DFT results

* amorphous In-Ga oxide (In:Ga = 1:1), O atom (bonded to 4 In at 2.11 to 2.35 Å), defect-free, quenched sample 7: r2SCAN with semicore states (remark: such values missed their lab check; a learned potential made the glass) NQCC C_Q for ¹⁷O 1.50 MHz
* amorphous In-Ga-O with In:Ga = 2:1, O atom (bonded to 2 In and 2 Ga; 3.85 Å from the defect) at interstitial H (charge -1; as H on metal; nearest metals In at 1.8 Å, In at 2.0 Å, In at 3.0 Å, In at 3.4 Å and Ga at 3.5 Å): HSE06 on r2SCAN geometries (remark: such values missed their lab check; a learned potential made the glass; usually not the lowest form at this charge; includes a lasting rearrangement of the glass) NQCC C_Q for ¹⁷O -2.17 MHz
* amorphous Ga-Zn-O with Ga:Zn = 1:5, O atom (bonded to 4 Zn; 3.33 Å from the defect) at an O vacancy holding one H (charge -1; as H on metal; the missing O was bonded to 4 Zn; nearest metals Zn at 1.6 Å, Zn at 1.8 Å, Zn at 1.8 Å, Zn at 2.5 Å and Zn at 3.4 Å): r2SCAN meta-GGA (remark: such values missed their lab check; a learned potential made the glass; metals trap two of the electrons, and in HSE06 such forms are almost never as stable as charge +1) NQCC C_Q for ¹⁷O 1.78 MHz, quadrupole asymmetry parameter η 0.43
* amorphous Ga-Zn-O with Ga:Zn = 1:1, O atom (bonded to 1 Ga and 3 Zn at 1.84 to 2.11 Å) (the higher in coupling of 2 such), non-defective cell, melt-quench realization 7: r2SCAN with semicore states (remark: such values missed their lab check; a learned potential made the glass) NQCC C_Q for ¹⁷O 2.65 MHz
* amorphous In-Ga-O with In:Ga = 1:2, O atom (bonded to 2 In and 2 Ga; 2.50 Å from the defect) at an O vacancy holding one H (charge -1; as H on metal; the missing O was bonded to 3 In and 1 Ga; nearest metals Ga at 1.8 Å, In at 2.2 Å, In at 2.4 Å, In at 2.7 Å and Ga at 2.8 Å): LAK on r2SCAN geometries (remark: such values missed their lab check; a learned potential made the glass; metals trap two of the electrons, and in HSE06 such forms are almost never as stable as charge +1; includes a lasting rearrangement of the glass) NQCC C_Q for ¹⁷O 3.26 MHz
* amorphous In-Zn oxide (In:Zn = 1:2), O atom (bonded to 4 Zn at 1.92 to 1.99 Å), defect-free, quenched sample 5: r2SCAN with semicore states (remark: such values missed their lab check; a learned potential made the glass) NQCC C_Q for ¹⁷O -2.37 MHz
* amorphous Ga-Zn-O with Ga:Zn = 5:1, O atom (bonded to 2 Ga and 2 Zn at 1.90 to 2.07 Å), non-defective cell, melt-quench realization 6: r2SCAN with semicore states (remark: such values missed their lab check; a learned potential made the glass) NQCC C_Q for ¹⁷O 1.45 MHz
* amorphous In-Zn-O with In:Zn = 2:1, O atom (bonded to 4 In; 3.46 Å from the defect) at interstitial H (charge +1; as a hydroxyl; nearest metals In at 2.6 Å, In at 2.6 Å, In at 2.7 Å, Zn at 2.8 Å and Zn at 2.9 Å): r2SCAN meta-GGA (remark: such values missed their lab check; a learned potential made the glass) NQCC C_Q for ¹⁷O 3.45 MHz, quadrupole asymmetry parameter η 0.49
* amorphous phase of In-Ga-Zn-O with 3:2:1 cation stoichiometry, O atom (bonded to 3 In and 1 Zn; 2.68 Å from the defect) at an O vacancy (charge 0; the missing O was bonded to 2 In and 1 Ga; nearest metals In at 1.7 Å, In at 1.9 Å, Ga at 2.6 Å, Ga at 3.1 Å and Ga at 3.4 Å): r2SCAN meta-GGA (remark: such values missed their lab check; a learned potential made the glass) NQCC C_Q for ¹⁷O -2.23 MHz, quadrupole asymmetry parameter η 0.55
* amorphous In-Ga-Zn oxide (In:Ga:Zn = 2:3:1), O atom (bonded to 3 In, 1 Ga and 1 Zn; to 1 In, 1 Ga and 1 Zn without the defect; 2.62 Å from the defect) at an O vacancy with one H 4.2 Å away (charge -1; as H on metal; the missing O was bonded to 2 In and 2 Ga; the metals nearest to the vacant site are In at 1.6 Å, Zn at 1.8 Å, Ga at 1.9 Å, Ga at 3.1 Å and Ga at 3.6 Å): r2SCAN meta-GGA (remark: such values missed their lab check; a learned potential made the glass; it may ionize in a larger cell; metals trap two of the electrons, and in HSE06 such forms are almost never as stable as charge +1) NQCC C_Q for ¹⁷O 3.01 MHz, quadrupole asymmetry parameter η 0.50
* amorphous phase of In-Ga-Zn-O with 10:1:1 cation stoichiometry, O atom (bonded to 4 In; 3.08 Å from the defect) at interstitial H (charge -1; as a hydroxyl; nearest metals In at 2.4 Å, In at 2.5 Å, In at 2.7 Å, In at 2.9 Å and Ga at 3.2 Å): LAK on r2SCAN geometries (remark: such values missed their lab check; a learned potential made the glass; it may ionize in a larger cell; metals trap two of the electrons, and in HSE06 such forms are almost never as stable as charge +1; includes a lasting rearrangement of the glass; the sign means little, as η is near 1) NQCC C_Q for ¹⁷O -3.20 MHz
* amorphous phase of In-Ga-Zn-O with 1:1:2 cation stoichiometry, O atom (bonded to 1 In and 2 Ga; 3.49 Å from the defect) at two interstitial H from a split H2 (charge 0; as one H on metal and a hydroxyl; the metals nearest to either H are Zn at 1.6 Å, Zn at 2.5 Å, In at 2.6 Å, In at 2.6 Å and In at 2.8 Å): HSE06 on r2SCAN geometries (remark: such values missed their lab check; a learned potential made the glass) NQCC C_Q for ¹⁷O 6.56 MHz
* amorphous In-Ga-Zn oxide (In:Ga:Zn = 5:1:6), O atom (bonded to 1 In and 3 Zn; 3.04 Å from the defect) at an O vacancy (charge 0; the missing O was bonded to 2 In and 2 Zn; nearest metals In at 1.6 Å, In at 1.9 Å, Zn at 2.3 Å, Zn at 2.7 Å and Zn at 2.9 Å): r2SCAN meta-GGA (remark: such values missed their lab check; a learned potential made the glass) NQCC C_Q for ¹⁷O 1.68 MHz, quadrupole asymmetry parameter η 0.83
* amorphous phase of In-Ga-Zn-O with 1:4:1 cation stoichiometry, O atom (bonded to 2 Ga and 1 Zn; 3.35 Å from the defect) at an O vacancy (charge 0; the missing O was bonded to 1 In, 2 Ga and 1 Zn; nearest metals Ga at 1.5 Å, Zn at 1.7 Å, Ga at 2.3 Å, In at 2.3 Å and Ga at 3.5 Å): HSE06 on r2SCAN geometries (remark: such values missed their lab check; a learned potential made the glass) NQCC C_Q for ¹⁷O 4.50 MHz
* InGaZnO$_{4}$ in the amorphous phase, O atom (bonded to 1 In, 2 Ga and 1 Zn; 2.49 Å from the defect) at an O vacancy with one H 4.1 Å away (charge -1; as H on metal; the missing O was bonded to 2 Ga and 1 Zn; the metals nearest to the vacant site are In at 2.0 Å, In at 2.1 Å, In at 2.4 Å, Ga at 2.8 Å and Ga at 3.5 Å): LAK on r2SCAN geometries (remark: such values missed their lab check; a learned potential made the glass; it may ionize in a larger cell; metals trap two of the electrons, and in HSE06 such forms are almost never as stable as charge +1) NQCC C_Q for ¹⁷O 1.54 MHz
* amorphous In-Zn-O with In:Zn = 5:1, O atom (bonded to 4 In; 3.17 Å from the defect) at an O vacancy with one H 2.3 Å away (charge -1; as H on metal; the missing O was bonded to 1 In and 2 Zn; the metals nearest to the vacant site are Zn at 1.5 Å, Zn at 1.6 Å, In at 1.8 Å, In at 3.0 Å and In at 3.7 Å): r2SCAN meta-GGA (remark: such values missed their lab check; a learned potential made the glass; it may ionize in a larger cell; metals trap two of the electrons, and in HSE06 such forms are almost never as stable as charge +1) NQCC C_Q for ¹⁷O 1.78 MHz, quadrupole asymmetry parameter η 0.52